Computed values

Formula & System & Method & Result \\
\hline
H/Ge(111) at a coverage of one H on every top-layer Ge atom & etch step (*Ge)2GeBr2 + HBr(g) → (*Ge)GeBr3 + *GeH (HBr breaking the Ge-Ge back bond; once the site has reacted with 1 HBr), simulation box with 1.25 nm² in-plane area & r²SCAN+rVV10 & change in the cell's outward dipole (at the transition state, from the surface before the step) -0.29 e Å; Hirshfeld charge of the reacting Br atom (at the transition state) -0.20 e; Hirshfeld charge of the reacting H atom (at the transition state) -0.04 e; change in the cell's outward dipole (with the products adsorbed, from the surface before the step) -0.14 e Å \\
low quartz SiO$_2$(10-10) with 7.6 vicinal silanols per square nanometre & etch step (*O)3Si(OH) + HCl(g) → (*O)2SiCl(OH) + *OH (HCl breaking the Si-O back bond), simulation box with 1.31 nm² in-plane area & r²SCAN+rVV10 & change in the cell's outward dipole (with the products adsorbed, from the surface before the step) -0.07 e Å \\
dimerized Si(100)-(2×1) with one terminal Si-H bond per dimer atom & etch step (*Si)2(*SiH)Si• + HCl(g) → (*Si)2(*SiH)SiCl + H(g) (the dangling bond taking Cl from HCl), simulation box with 1.18 nm² in-plane area & r²SCAN+rVV10 & change in the cell's outward dipole (at the transition state, from the surface before the step) -0.14 e Å; Hirshfeld charge of the reacting Si atom (at the transition state) 0.08 e; Hirshfeld charge of the reacting Cl atom (at the transition state) -0.09 e; Hirshfeld charge of the reacting H atom (at the transition state) -0.01 e; change in the cell's outward dipole (after the step, with any gaseous product gone, from the surface before the step) -0.12 e Å \\